First-principles data

Q: What does r2SCAN ΔSCF on r2SCAN+rVV10 geometries give for an I atom (in HfI3; bonded to Hf, and to Ir of the surface; one of 2 alike) of reacted HfI4 (split into HfI3 (on Ir and O) and I (on Ir)) on (111) surface of iridium with 25% of its fcc hollows occupied by oxygen in a 2×2 superstructure (coverage 0.98 per nm²) (remark: not checked against measurements; other products may be lower)?
A: The I 3d5/2 binding energy plus the adsorbate-free surface's work function minus the 3d5/2 binding energy of I bonded to Hf in gaseous HfI4 is -1.57 eV, the initial-state I 3d5/2 chemical shift referenced to Hf-bonded I in the free HfI4 molecule, after adding the surface's pre-adsorption work function is 0.76 eV and the final-state effect on the I 3d5/2 core-electron binding energy shift from I bonded to Hf in gaseous HfI4, with energy scales aligned by adding the adsorbate-free surface's work function is -2.33 eV.